Computed values

| formula | system | method | remark | k_t² [%] |
|---|---|---|---|---|
| B-substituted wurtzite GaN (20.8% cation-site substitution) | fully relaxed, single Ga38B10N48 SQS | GGA-PBEsol | not checked against measurements; functionals disagree widely | 0.1 |
| wurtzite GaN with In on 8.33% of the cation sites | (0001) film at +2% biaxial strain, one quasi-random Ga44In4N48 cell | LDA | not checked against measurements | 3.3 |